{"formula": "freestanding (100)-oriented tetragonal ZrO2 (P42/nmc) thin film with a thickness of 8 cation layers", "case": "indexing cell: 3.6 × 3.6 × 5.2 Å, in-plane lattice: relaxed, reference area: as cut, surfaces: bare", "xc": "LDA on r²SCAN+rVV10 geometries", "remark": "not checked against measurements", "bulk energy of the parent phase with respect to monoclinic P21/c bulk [meV per cation]": 54.7}